Calculated properties

[r²SCAN] cubic KBaGdWO6 (space group F-43m): electron effective mass for density of states calculations = 1.6 m_0, effective conduction band density of states (300 K) = 5.2e+19 cm^-3, gap to the next-higher conduction band in the same spin channel = 0.24 eV, spin splitting between the conduction band edges = 0.15 eV, effective mass (holes) = 3.1 m_0, valence band DOS mass = 9.3 m_0